At the DFT-r2SCAN level, Sr4ZnTi3O12 (space group Im-3m, cubic) shows a net magnetic moment of 0.10 μB per atom.

At the DFT-r2SCAN level, Hf2Cu2Be15 (space group R-3m, rhombohedral) shows a resistivity times mean free path along worst axis of 16.8 ×10⁻¹⁶ Ω m².